WNbS<sub>2</sub>Te<sub>2</sub> (P3m1, no. 156) by PBE+D3(BJ) => calculated E<sub>g</sub> 0.00 eV
SnTiSe<sub>4</sub>, atomically thin sheet, both in-plane lattice constants changed by -1.5% by LDA => density of states within about 0.2 eV of the Fermi energy 0.207 states/eV per atom, E(ε) − E(0) 4.640 meV per atom, mean in-plane 2D stress (positive = tensile) -1.340 N/m
CoFe2 (Cmmm) by LDA => density 8.927 g/cm^3, mean nearest-neighbor separation 2.393 Å, a 3.917 Å, unit-cell edge length b 11.77 Å, length of lattice vector c 2.755 Å, mean radius of the first coordination shell around the iron site 2.529 Å
Al<sub>2</sub>GaP<sub>2</sub>Sb (Imm2, no. 44), cell parameters taken from GaAl<sub>2</sub>P<sub>2</sub>As by PBEsol => calculated E<sub>g</sub>^dir 0.652 eV